orthorhombic Sc<sub>3</sub>Sb<sub>2</sub>Se (space group Immm), -3.6% strain applied along the [100] axis by HSE06 -> density of states within about 0.2 eV of the Fermi energy 0.293 states/eV per atom, energy difference ΔE with respect to the unstrained lattice 9.960 meV atom⁻¹, uniaxial stress (+ tensile, − compressive) -3.776 GPa
Li4OBr2 (space group I4/mmm), +2.25% uniaxial strain along [110] by LDA -> calculated band gap E<sub>g</sub> 4.34 eV